DFT results

DFT (LDA) gives V2CO [P63/mmc] a volume of 8.8 Å³/atom. DFT (r2SCAN) predicts that CdMg7S6Se2 [P3m1] has an elastic Debye temperature of 311.6 K. DFT (PBEsol) gives MoIr3 [Cmcm] a density of 19.65 g/cm³, a mean distance to the nearest neighbour of 2.696 Å, a lattice constant a of 5.480 Å, a lattice constant b of 9.494 Å, a lattice constant c of 4.369 Å and a mean distance from the Mo site to its 12 nearest neighbours of 2.720 Å. hybrid DFT (HSE06) gives Ge3ZnS4 [R-3m] a theoretical smallest direct gap of 0.625 eV and a hole mass (harmonic mean over directions) of 0.168 m_e.